First-principles data

Compound	Space group	System	Functional	Remark	Result
BaSrGe4O6	Amm2	-	optB88-vdW	-	calculated energy gap 1.2 eV
CaFeOTe	P21/m	+1% equibiaxial strain in (001)	r2SCAN meta-GGA	-	maximum first-shell bond length around calcium 2.337 Å; out-of-plane strain ε_⊥ for the (001) orientation -0.283 %
Ga5Sb2AsTe3	Pmm2	-	DFT (PBEsol)	-	lowest ω_opt(Γ) (< 0 if imaginary) 27.04 1/cm
Mo2ReSSe5	Cm	at 2 gigapascals	r²SCAN+D3(BJ)	-	unit-cell parameter a 5.626 Å; cell length b 9.736 Å; unit cell dimension c 6.536 Å; crystal density 7.785 g/cc; average nearest-neighbor distance 2.451 Å; minimum first-shell distance around Se 2.503 Å
MgAu2Zn6	C2/m	-	HSE06 hybrid DFT	-	N(E) within ~0.2 eV of E_F 0.237 states/eV per atom
SrP	C2/m	-	r²SCAN+D4	-	N(E) within ~0.2 eV of E_F 0.508 states/eV per atom
HfPt3Se5Te3	P3m1	-	rev-vdW-DF2	-	N(E) within ~0.4 eV of E_F 0.340 states/eV per atom
Mn3NbAg8	P3m1	at 10 gigapascals	DFT (PBEsol)	-	volume per atom 16 Å³/atom
CsNaOsO4	I-4	+2% uniaxial strain along [001]	DFT (PBEsol)	-	effective mass of electrons 3.68 m₀
Hf2Sn	I4/mcm	-	PET-OMAD-S (machine-learned potential)	without LO-TO splitting	highest-frequency Γ mode without LO–TO splitting 251 1/cm
Fe3Ni4	R3	-	EAM (force field)	-	elastic stiffness constant C44 51.22 GPa; Hill-averaged Poisson ratio 0.324; isotropic aggregate V_P 5.112 km/s; polycrystalline shear wave velocity 2.609 km/s; Debye temperature (elastic) 388.7 K
CdZn3S3Se	P3m1	-	Stillinger-Weber (force field)	-	volume per atom 22 Å³/atom
C3H9In	P42/n	-	r²SCAN+D3(BJ)	-	effective mass of electrons 1.11 m₀
BiAlPAs	Cm	-	r2SCAN meta-GGA	-	mean Bi-site bond distance (CN = 4) 2.895 Å
C8H6BrN3O2	P-1	+1.2% biaxial strain in the (001) plane	r²SCAN+D3(BJ)	-	calculated energy gap 3.0 eV
Hf3Fe	Cmcm	+2% equibiaxial strain in (001)	CHGNet 0.3.0 (machine-learned potential)	doubtful: it relaxed to a cell whose proportions differ from the given one's by over 8%	strain energy 3.215 meV atom⁻¹; average in-plane stress (tensile positive) 1.544 GPa
MnZrF6	R-3	-	HSE06 hybrid DFT	doubtful	ΔE_f -3.6 eV atom⁻¹
Co4Pt3Ni	Immm	-	DFT (PBEsol)	-	net magnetization 1.1 μ_B/atom
rhombohedral BiFeO3	R3c	+2% equibiaxial strain in (11-20)	PBEsol+DMFT	-	calculated energy gap 3.0 eV
FeCoPtNi	Pmmm	+0.5% biaxial strain in the (001) plane	DFT (PBEsol)	-	volume per atom 12 Å³/atom
LiGaSe2	Ibam	-	r²SCAN+D3(BJ)	-	effective mass of electrons 0.42 m₀
Mg2TeO5	C2/c	-	MACE-MPA-0 (machine-learned potential)	-	G_VRH 63.30 GPa; modulus of elasticity (Hill average) 162.8 GPa; Hill-averaged Poisson ratio 0.286; isotropic aggregate V_P 6.743 km/s; polycrystalline shear wave velocity 3.691 km/s; Debye temperature (elastic) 543.7 K
WV2S2Se4	P3m1	collinear AFM, moments changing sign from one (11-20) plane to the next	HSE06+D3(BJ)	-	net magnetization 0.0 μ_B/atom
CmPt2	Fd-3m	at 6 gigapascals	HSE06 hybrid DFT	-	N(E) within ~0.2 eV of E_F 0.310 states/eV per atom; spin polarisation in the vicinity of the Fermi level 27.61 %; maximum site-projected spin moment 6.930 μB
Cs4RbAuO2Se	P4/mmm	-	SevenNet-l3i5 (machine-learned potential)	-	lowest ω_opt(Γ) (< 0 if imaginary) -27.85 1/cm
TaMoS2Se2	-	sheet, +4% uniaxial strain along a shortest lattice vector	r²SCAN+rVV10	-	N(E) within ~0.2 eV of E_F 0.418 states/eV per atom
Rb2NaNF6	Fm-3m	-	r²SCAN+rVV10	-	effective mass of electrons 1.53 m₀
Pb8S5Se3	Cm	Cm ordered phase, 42% dissimilar pairs	DFT (PBEsol)	-	volume per atom 27 Å³/atom
Ga4BPAs4	Imm2	-	GW (G₀W₀@r²SCAN)	-	calculated lowest direct band-gap energy E_dir 0.876 eV
In2Au4SbP	I4/mmm	-	DFT (PBEsol)	-	ΔE_f 0.0 eV atom⁻¹
Li2AgAsSeS3	Cm	-	HSEsol	-	calculated energy gap 2.1 eV
Nb3Cu	Pm-3n	-	DFT (PBEsol)	-	Hill-averaged Poisson ratio 0.326; isotropic aggregate V_P 5.650 km/s; polycrystalline shear wave velocity 2.869 km/s; Debye temperature (elastic) 378.2 K